DFT results

Calculations on a sheet of Pt2SSe3 with HSE03 (remark: doubtful) yield an EA of 4.50 eV. Calculations on ordered Hf2Mo0.5W0.5Pb in #123 ((100) plane strained biaxially by +1%) with DFT (r2SCAN) yield a density of states N(E) averaged over approximately E_F ± 0.2 eV of 0.450 states/eV per atom and an average in-plane normal stress (+ tensile, − compressive) of 1.552 GPa. Calculations on Sr2CuF8 in C2/m with SevenNet-0 (machine-learned potential) yield a lowest q = 0 optical phonon frequency ν_opt (minus sign if imaginary) of 33.89 1/cm. With PBEsol0, we obtain for BeCd3TeS3 in #38 (using the BeHg3TeS3 cell parameters) a calculated minimum direct energy gap of 2.501 eV and a median photon energy of the optical transitions of 6.966 eV.